Simulation summary

Task: estimate the PBEsol result for the point defect V$_\text{Ga}$ (q = 0) (site 3 of 5) in orthorhombic Ga$_5$AlAs$_2$Sb$_4$ in Pmm2, no. 25 (24-atom cell, chemical potentials of the pure elements).
Answer: defect formation enthalpy ΔH$_f$ 2.3 eV

Task: estimate the PBEsol result for the point defect V$_\text{Sb}$ (q = 0) (site 5 of 7) in monoclinic In$_7$GaAsSb$_7$ in Cm, no. 8 (48-atom cell, chemical potentials of the pure elements) (remark: doubtful).
Answer: defect formation enthalpy ΔH$_f$ 2.0 eV

Q: What does r²SCAN give for the point defect V$_\text{Ba}$ (q = 0) (11-fold site) in orthorhombic Ba$_2$SiS$_4$ in Ama2, no. 40 (28-atom cell, chemical potentials of the pure elements)?
A: The defect formation enthalpy ΔH$_f$ is 7.7 eV.

Task: estimate the PET-OMat-S+D3(BJ) (machine-learned potential) result for the point defect Zn$_\text{Mg}$ (q = 0) in orthorhombic MgZnS$_2$ in Pna2$_1$, no. 33 (32-atom cell, chemical potentials of the pure elements).
Answer: defect formation enthalpy ΔH$_f$ 1.3 eV

Q: What does MACE-MPA-0 (machine-learned potential) give for a neutral In vacancy (site 8 of 8) in In8N7As in Pm (32-atom cell, from the pure elements)?
A: The defect formation enthalpy ΔH$_f$ is 1.4 eV.

Q: What does HSE06 give for a neutral La vacancy (site 2 of 5) in La12AgAl3 in P4/mmm (32-atom cell, from the pure elements) (remark: doubtful: it includes the strain energy of another functional's geometry)?
A: The defect formation enthalpy ΔH$_f$ is 1.2 eV.

Q: What does SevenNet-0 (machine-learned potential) give for the point defect O$_\text{i}$ (q = 0) in monoclinic Ca$_5$MgS$_6$ in C2/m, no. 12 (36-atom cell, chemical potentials of the pure elements)?
A: The defect formation enthalpy ΔH$_f$ is -0.7 eV.

Task: estimate the vdW-DF2 result for the point defect N$_\text{C}$ (q = 0) in trigonal KNiAu$_3$C$_6$N$_6$ in P312, no. 149 (34-atom cell, chemical potentials of the pure elements) (remark: doubtful: it includes the strain energy of another functional's geometry).
Answer: defect formation enthalpy ΔH$_f$ 0.9 eV

Task: estimate the vdW-DF-cx result for the point defect V$_\text{Se}$ (q = 0) (site 1 of 2) in rhombohedral KBiSe$_2$ in R3m, no. 160 (28-atom cell, chemical potentials of the pure elements) (remark: doubtful: it includes the strain energy of another functional's geometry).
Answer: defect formation enthalpy ΔH$_f$ 2.2 eV

Task: estimate the LDA result for the point defect V$_\text{C}$ (q = 0) (next to 2 Nb, 3 Ta and 1 Ti) in triclinic Ta$_3$Nb$_2$TiC$_6$ in P$\bar{1}$, no. 2 (24-atom cell, chemical potentials of the pure elements) (remark: doubtful: it includes the strain energy of another functional's geometry).
Answer: defect formation enthalpy ΔH$_f$ 0.7 eV

Q: What does PBEsol give for the point defect C$_\text{i}$ (q = 0) in hexagonal ZrCr$_6$P$_4$ in P$\bar{6}$m2, no. 187 (33-atom cell, chemical potentials of the pure elements) (remark: doubtful: the cells may be in different spin or electronic states, so their differences needn't come from the stated change)?
A: The defect formation enthalpy ΔH$_f$ is 1.4 eV.

Q: What does optB88-vdW give for the point defect Mg$_\text{Al}$ (q = 0) in tetragonal Mg$_4$La$_5$Al in P4/mmm, no. 123 (40-atom cell, chemical potentials of the pure elements) (remark: doubtful: it includes the strain energy of another functional's geometry)?
A: The defect formation enthalpy ΔH$_f$ is 0.5 eV.

Task: estimate the HSE06 result for the point defect Cu$_\text{i}$ (q = 0) in orthorhombic TlIn$_4$I$_5$ in Immm, no. 71 (30-atom cell, chemical potentials of the pure elements) (remark: doubtful: it includes the strain energy of another functional's geometry).
Answer: defect formation enthalpy ΔH$_f$ 2.0 eV

Q: What does r²SCAN give for the point defect Mg$_\text{Pd}$ (q = 0) in tetragonal MgPd$_2$Ga in P4/mmm, no. 123 (32-atom cell, chemical potentials of the pure elements)?
A: The defect formation enthalpy ΔH$_f$ is 1.2 eV.

Task: estimate the vdW-DF2 result for the point defect V$_\text{La}$ (q = 0) in hexagonal LaAg$_3$In$_2$ in P6$_3$/mmc, no. 194 (36-atom cell, chemical potentials of the pure elements) (remark: doubtful: it includes the strain energy of another functional's geometry).
Answer: defect formation enthalpy ΔH$_f$ 1.3 eV

Q: What does MACE-MPA-0 (machine-learned potential) give for a neutral In vacancy (site 5 of 5) in ScIn5N6 in P3m1 (36-atom cell, from the pure elements)?
A: The defect formation enthalpy ΔH$_f$ is 4.3 eV.

Q: What does PET-OMat-S (machine-learned potential) give for a neutral Br vacancy (site 2 of 2) in Cs4HClBr2 in P2/m (32-atom cell, from the pure elements)?
A: The defect formation enthalpy ΔH$_f$ is 3.8 eV.

Task: estimate the vdW-DF-cx result for the point defect K$_\text{Na}$ (q = 0) (site 1 of 2) in orthorhombic KNa$_4$I$_5$ in Immm, no. 71 (30-atom cell, chemical potentials of the pure elements) (remark: doubtful: it includes the strain energy of another functional's geometry).
Answer: defect formation enthalpy ΔH$_f$ -0.4 eV

Task: estimate the r²SCAN+SOC result for a neutral Pt vacancy (site 1 of 2) in Ca8Pt5Au in I-4 (28-atom cell, from the pure elements) (remark: doubtful: it includes the strain energy of another functional's geometry).
Answer: defect formation enthalpy ΔH$_f$ 1.3 eV

Task: estimate the MACE-MPA-0 (machine-learned potential) result for the point defect W$_\text{i}$ (q = 0) in trigonal Nb$_3$WAl$_2$C$_2$ in P3m1, no. 156 (32-atom cell, chemical potentials of the pure elements).
Answer: defect formation enthalpy ΔH$_f$ 2.7 eV

Q: What does PET-OMat-S (machine-learned potential) give for the point defect V(Te)^{0} (site 1 of 4) in a sheet of Sb4SSeTe4 (relative to the pure elements, supercell of 20 atoms)?
A: The defect formation enthalpy ΔH$_f$ is 1.5 eV.

Q: What does r²SCAN+rVV10 give for a neutral Al vacancy (next to 2 Al and 3 Ni) in Y3NiAl3 in P-1 (28-atom cell, from the pure elements)?
A: The defect formation enthalpy ΔH$_f$ is 2.3 eV.

Q: What does LDA give for the point defect C$_\text{B}$ (q = 0) in rhombohedral NpB$_2$C in R$\bar{3}$m, no. 166 (24-atom cell, chemical potentials of the pure elements) (remark: doubtful: it includes the strain energy of another functional's geometry)?
A: The defect formation enthalpy ΔH$_f$ is 0.8 eV.

Q: What does MACE-MPA-0 (machine-learned potential) give for the point defect V$_\text{Mg}$ (q = 0) (site 1 of 3) in tetragonal Mg$_9$In$_4$ in I4/m, no. 87 (Mg-rich limit, 39-atom supercell)?
A: The defect formation enthalpy ΔH$_f$ is 0.6 eV.

Task: estimate the vdW-DF-cx result for a neutral Cu vacancy (site 3 of 4) in Pt2NiCu5 in Pmmm (32-atom cell, from the pure elements) (remark: doubtful: it includes the strain energy of another functional's geometry).
Answer: defect formation enthalpy ΔH$_f$ 1.8 eV

Q: What does SevenNet-0 (machine-learned potential) give for the point defect Sr$_\text{i}$ (q = 0) in rhombohedral SrRu$_2$IrGa$_4$ in R$\bar{3}$m, no. 166 (32-atom cell, chemical potentials of the pure elements)?
A: The defect formation enthalpy ΔH$_f$ is 3.6 eV.

Task: estimate the OFR2 result for the point defect Al$_\text{i}$ (q = 0) in orthorhombic YGa$_4$Al in Pmma, no. 51 (48-atom cell, chemical potentials of the pure elements) (remark: doubtful: it includes the strain energy of another functional's geometry).
Answer: defect formation enthalpy ΔH$_f$ -0.1 eV

Q: What does LDA give for a neutral Ni vacancy (5-fold site) in MgLa2Ni3Sb4 in P-4m2 (30-atom cell, from the pure elements) (remark: doubtful: it includes the strain energy of another functional's geometry)?
A: The defect formation enthalpy ΔH$_f$ is 0.4 eV.

Q: What does AM05 give for the point defect Hf$_\text{Sn}$ (q = 0) in orthorhombic HfZrSn in Pnma, no. 62 (24-atom cell, chemical potentials of the pure elements) (remark: doubtful: it includes the strain energy of another functional's geometry)?
A: The defect formation enthalpy ΔH$_f$ is 1.7 eV.

Task: estimate the r²SCAN result for the point defect V$_\text{Ir}$ (q = 0) (5-fold site) in tetragonal La$_2$TiIr$_3$Si$_4$ in P$\bar{4}$m2, no. 115 (30-atom cell, chemical potentials of the pure elements).
Answer: defect formation enthalpy ΔH$_f$ 2.3 eV

Task: estimate the HSE06 result for the point defect V$_\text{Ru}$ (q = 0) (next to 1 Ni, 5 Ru and 7 Ta) in orthorhombic Ta$_5$Ru$_6$Ni in Immm, no. 71 (24-atom cell, chemical potentials of the pure elements) (remark: doubtful: it includes the strain energy of another functional's geometry).
Answer: defect formation enthalpy ΔH$_f$ 2.1 eV

Q: What does HSE06 give for the point defect Ga$_\text{Co}$ (q = 0) in hexagonal BaCo$_2$Ga$_9$ in P6/mmm, no. 191 (24-atom cell, chemical potentials of the pure elements) (remark: doubtful: it includes the strain energy of another functional's geometry)?
A: The defect formation enthalpy ΔH$_f$ is 2.9 eV.